First-principles data

At the PBE level, Nb9Os4Fe2 (space group Cmm2) shows a largest local spin magnetic moment μ_spin of 1.210 μB. According to PBE, a two-dimensional crystal of BiVBr6 (+2% uniaxial strain along the shortest lattice vector) has a largest local spin magnetic moment μ_spin of 1.928 μB, a strain energy Es of 0.813 meV atom⁻¹ and an in-plane uniaxial stress (+ tensile, − compressive) of 0.254 N/m.